First-principles data

the reaction Ru(CH3)Cl(CO)3* + H* → RuCl(CO)3* + CH4* on Ru(0001) by harmonic transition-state theory on rev-vdW-DF2 (remark: this method missed its lab check on barriers; a much lower path may exist) => log10 of the forward rate constant in s⁻¹ at 200 °C, per site at unit coverages -0.5, log10 of the forward rate constant in s⁻¹ at 300 °C, per site at unit coverages 1.9, log10 of the forward rate constant in s⁻¹ at 400 °C, per site at unit coverages 3.6, log10 kb (s⁻¹ per site, unit coverages) at 300 °C -2.6
*SiH₂F → *SiH₂ + *F over Mo(110) by harmonic transition-state theory on optB88-vdW//rev-vdW-DF2 (remark: the same calculation in rev-vdW-DF2 missed its lab check on barriers) => log10(k1/s⁻¹), forward step, T = 200 °C 4.2, log10(k1/s⁻¹), forward step, T = 300 °C 5.6, log10(k1/s⁻¹), forward step, T = 400 °C 6.6, log10 kb (s⁻¹ per site, unit coverages) at 300 °C 6.6